With DFT-PBEsol, we obtain for Li2Co2Ga3 [I4/mmm] a G of 46 GPa and a Young's modulus (Y) of 108 GPa.
With r2SCAN+rVV10, we obtain for Cu2S3 [C2] a theoretical band gap of 0.19 eV.
With DFT-r2SCAN, we obtain for MnFeCo2 [P4/nmm] a largest local moment of 3.38 Bohr magnetons, a magnetisation μ0M of 0.00 T, an abs((N_↑ − N_↓)/(N_↑ + N_↓)) at EF of 0.00 % and a lowest energy among non-FM spin configurations, referenced to FM of -55 meV per magnetic atom.
Calculations on the (0001) surface of D019 Fe3Sn [P63/mmc] (slab: large) with RPBE yield a H adsorption energy (RPBE) of -0.70 eV, a Cl adsorption energy (RPBE) of -1.34 eV and a difference in energy of adsorption (H minus Cl) at the GGA-RPBE level of 0.64 eV.
With r2SCAN+rVV10, we obtain for the Cs4MgS3(100) surface [P-1] (remark: about 1.6 eV less on a face of like energy) an IE (semilocal DFT) of 3.57 eV and an electron affinity (semilocal DFT) of 0.66 eV.
Calculations on Ge4TeSe3 [R-3m] with DFT-HSE06 yield a theoretical smallest direct gap of 0.60 eV and a theoretical E_gap with SO coupling of 0.24 eV.
With DFT-r2SCAN, we obtain for MnU2N3 [Immm] a ρ of 12.26 g/cm³, a formation energy ΔEcp relative to the most competing phases of 2 meV per atom, an E_coh of 6.14 eV atom⁻¹ and a N(EF) of 0.53 per eV per atom. Experimentally, it has a density of 12.587 g/cm³ (from lattice constants).
With an optimally tuned hybrid (PBE-based), we obtain for W3TeS5 [C2/m] a tuned short-range Fock exchange fraction α of 8.4 % and a ⟨r²⟩ − ⟨r⟩² of the Wannier function used for tuning of 4.29 Å².